{"compound": "LaInSe2", "space_group": "P21", "method": "rMS-RPBEl", "remark": "doubtful: the gap is so narrow that the bands may be inverted", "direction-averaged hole mass m_h (harmonic mean) [m_0]": 0.206}
{"compound": "Ac4N2Se2O", "space_group": "Cm", "method": "r2SCAN", "remark": "doubtful", "direction-averaged hole mass m_h (harmonic mean) [m_0]": 2.376}
{"compound": "Bi4Te4I3Cl", "space_group": "Cm", "method": "PBEsol+D3(BJ)", "direction-averaged hole mass m_h (harmonic mean) [m_0]": 0.727}
{"compound": "Sc2InAlN4", "space_group": "Cmmm, #65", "method": "TPSS", "direction-averaged hole mass m_h (harmonic mean) [m_0]": 0.298}
{"compound": "PdSnS3", "space_group": "C2/m", "method": "rVV10", "direction-averaged hole mass m_h (harmonic mean) [m_0]": 1.709, "G_VRH [GPa]": 12.83, "isotropic Young's modulus in the Voigt–Reuss–Hill (VRH) scheme [GPa]": 33.82, "Γ-point frequency of the computational cell's topmost phonon branch [cm^-1]": 355.8, "Poisson's ratio (Hill)": 0.319}
{"compound": "La3LuS4F4", "space_group": "Imm2", "method": "r²SCAN+D4", "direction-averaged hole mass m_h (harmonic mean) [m_0]": 0.562}
{"compound": "SrMg2Se3", "space_group": "Immm, #71", "method": "r2SCAN", "direction-averaged hole mass m_h (harmonic mean) [m_0]": 0.429}
{"compound": "BaCaGe4O10", "space_group": "P1, #1", "method": "r2SCAN", "remark": "doubtful", "direction-averaged hole mass m_h (harmonic mean) [m_0]": 3.237}
{"compound": "BeZn3SeTe3", "space_group": "Cm, #8", "method": "r²SCAN+SOC", "direction-averaged hole mass m_h (harmonic mean) [m_0]": 0.276}
{"compound": "BeO2", "space_group": "Pa-3", "method": "LMBJ", "remark": "doubtful", "direction-averaged hole mass m_h (harmonic mean) [m_0]": 1.332}
{"compound": "Ge2Bi2S5", "space_group": "P-3m1, #164", "method": "r2SCAN", "direction-averaged hole mass m_h (harmonic mean) [m_0]": 0.377}
{"compound": "Mg6ZnSe3Te4", "space_group": "R3m, #160", "method": "mBJ", "direction-averaged hole mass m_h (harmonic mean) [m_0]": 0.596}
{"compound": "MgAl2SnAs4", "space_group": "I-42m, #121", "method": "optB86b-vdW", "direction-averaged hole mass m_h (harmonic mean) [m_0]": 0.186}
{"compound": "La2TaVO8", "space_group": "I-4m2", "method": "EV93", "remark": "doubtful", "direction-averaged hole mass m_h (harmonic mean) [m_0]": 5.024}
{"compound": "CaCdZn2S4", "space_group": "Amm2", "method": "r2SCAN", "direction-averaged hole mass m_h (harmonic mean) [m_0]": 0.523}
{"compound": "CdSiBr6", "space_group": "R-3", "method": "PBEsol", "direction-averaged hole mass m_h (harmonic mean) [m_0]": 1.083, "G_VRH [GPa]": 14.16, "isotropic Young's modulus in the Voigt–Reuss–Hill (VRH) scheme [GPa]": 36.20, "elastic constant C11 [GPa]": 40.53, "elastic constant C12 [GPa]": 13.45}